DFT results

With HSE06 + Boltzmann transport with a constant mean free path, we obtain for YPdPb [P-62m] (r2SCAN structure) (remark: the same calculation in r2SCAN missed its lab check; so anisotropic that a polycrystal's value can lie far from the mean) an apparent carrier density from the size of the mean Hall coefficient at 295 K of 0.653 ×10²² cm⁻³ and a Hall mobility at 295 K per nm of mean free path of 3.54 cm²/(V s).

With LAK + Boltzmann transport with a constant mean free path, we obtain for NbZrP [Pnma] (geometry optimized at the r²SCAN level, axis convention b < a < c) (remark: the same calculation in r2SCAN missed its lab check) an apparent carrier density from the size of the mean Hall coefficient at 295 K of 1.53 ×10²² cm⁻³ and a Hall mobility at 295 K per nm of mean free path of 2.03 cm²/(V s).

With r²SCAN with spin–orbit coupling + Boltzmann transport with a constant mean free path, we obtain for SrAuCd [Pnma] (r2SCAN structure, axes b < a < c) (remark: the same calculation in r2SCAN missed its lab check) an apparent carrier density from the size of the mean Hall coefficient at 295 K of 4.00 ×10²² cm⁻³ and a Hall mobility at 295 K per nm of mean free path of 0.760 cm²/(V s).

With PBEsol + Boltzmann transport with a constant mean free path, we obtain for NbInS2 [P-6m2] (DFT-r2SCAN optimised crystal structure) (remark: the same calculation in r2SCAN missed its lab check) an apparent carrier density from the size of the mean Hall coefficient at 295 K of 3.22 ×10²² cm⁻³ and a Hall mobility at 295 K per nm of mean free path of 0.737 cm²/(V s).